Crystal & Space group & Case & Theory & Remark & Result \\
\hline
trigonal Ca$_3$Sc$_3$Si$_2$TaO$_{14}$ & P321 & - & DFT-PBEsol & doubtful & hole effective mass m$_h$* harmonically averaged over directions 3.843 m₀ \\
monoclinic NbSeBr$_2$ & C2 & - & r²SCAN+D3(BJ) & doubtful & hole effective mass m$_h$* harmonically averaged over directions 5.355 m₀ \\
beta-Y2Si2O7 & C2/m & at 3 GPa & DFT-PBEsol & - & hole effective mass m$_h$* harmonically averaged over directions 2.353 m₀ \\
tetragonal LaLuV$_2$O$_8$ & I$\bar{4}$m2 & -2.4% (100) biaxial strain & DFT (r2SCAN) & doubtful & hole effective mass m$_h$* harmonically averaged over directions 1.479 m₀ \\
monoclinic ordered GaI$_{0.5}$Br$_{0.5}$ & C2/m & - & MS-B86bl & - & hole effective mass m$_h$* harmonically averaged over directions 0.173 m₀ \\
beta-CuCNS & R3m & -0.8% strain applied along the [11$\bar{2}$0] axis & DFT-PBEsol & - & hole effective mass m$_h$* harmonically averaged over directions 0.643 m₀; strain energy 0.158 meV/atom; uniaxial stress σ (positive in tension) -0.310 GPa \\
tetragonal Sr$_4$CdS$_5$ & I4/mmm & - & DFT (r2SCAN) & - & hole effective mass m$_h$* harmonically averaged over directions 0.706 m₀; G$_{Hill}$ 33.83 GPa; Young's modulus E in the Hill approximation 84.13 GPa; C$_{11}$ 96.26 GPa; C$_{12}$ 41.37 GPa \\
cubic CuAlC$_4$N$_4$ & P$\bar{4}$3m & - & LAK & doubtful & hole effective mass m$_h$* harmonically averaged over directions 5.153 m₀ \\
rhombohedral ZnGa$_2$SnO$_6$ & R3 & +3% strain along [11$\bar{2}$0], no Poisson relaxation & DFT (LDA) & doubtful & hole effective mass m$_h$* harmonically averaged over directions 2.015 m₀ \\
Mg2ZrGeN4 & P2/m & - & DFT (r2SCAN) & - & hole effective mass m$_h$* harmonically averaged over directions 0.430 m₀ \\
triclinic C$_{10}$H$_{10}$O$_4$S$_2$ & P$\bar{1}$ & - & MVS & - & hole effective mass m$_h$* harmonically averaged over directions 1.658 m₀ \\
ordered W$_{0.5}$Mo$_{0.5}$S$_{1.5}$Te$_{0.5}$ & - & sheet, biaxially strained in plane by +1.6% & optB88-vdW & - & hole effective mass m$_h$* harmonically averaged over directions 2.130 m₀ \\
monoclinic NaCrHfTe$_4$ & Cm & - & DFT (r2SCAN) & doubtful: the gap is so narrow that the bands may be inverted & hole effective mass m$_h$* harmonically averaged over directions 0.384 m₀ \\
Ba2CdF6 & I4/mmm & - & DFT-PBEsol & doubtful & hole effective mass m$_h$* harmonically averaged over directions 4.298 m₀ \\
trigonal InSeBr & P3m1 & - & HSEsol & doubtful & hole effective mass m$_h$* harmonically averaged over directions 0.472 m₀ \\
beta-cristobalite SiO2 & I-42d & +2.4% biaxial strain in the (100) plane & DFT (LDA) & doubtful & hole effective mass m$_h$* harmonically averaged over directions 7.369 m₀ \\